DFT results

silver tetracyanoborate (AgBC4N4) (P-43m) / r²SCAN / magnetic moment: 0.00 μB per atom
ZnGaAlO4 (zinc gallium aluminum oxide) (P4122) / r²SCAN / magnetic moment: 0.00 μB per atom
Mg2Sc2Ti2O9 (P-3c1) / r2SCAN+U+rVV10 / magnetic moment: 0.00 μB per atom
Hf3Ge (hafnium germanide) (P42/n) / r2SCAN+rVV10 / magnetic moment: 0.00 μB per atom
Zr2SiAsSe2 (P-4m2) / r2SCAN+rVV10 / magnetic moment: 0.00 μB per atom
Mn5Fe5Si6 (Amm2) / r²SCAN / magnetic moment: 1.53 μB per atom
Bi2CdO4 (bismuth cadmium oxide) (P2/c) / r²SCAN / magnetic moment: 0.00 μB per atom
CsI5 (cesium iodide) (Cmcm) / r2SCAN+rVV10 / magnetic moment: 0.00 μB per atom
In2AsSe (P4/mmm) / r2SCAN+rVV10 / magnetic moment: 0.00 μB per atom
Ir3B2 (Fdd2) / GGA-PBEsol / magnetic moment: 0.00 μB per atom
CeRuGa2 (Cmcm) / r²SCAN / magnetic moment: 0.00 μB per atom
Ba2CoO4 (barium cobalt oxide) (P21/c) / r2SCAN+U / magnetic moment: 0.00 μB per atom
Nb3Se4 (P63/m) / r²SCAN / magnetic moment: 0.00 μB per atom
CuMg3Cr8F48 (copper magnesium chromium fluoride) (P-1) / r2SCAN+U+rVV10 (remark: the magnetic order is undecided) / magnetic moment: 0.12 μB per atom
CaGd2Te4 (calcium gadolinium telluride) (P2/m) / r²SCAN / magnetic moment: 0.00 μB per atom
NiAs-type zirconium monotelluride / r2SCAN+rVV10 / magnetic moment: 0.00 μB per atom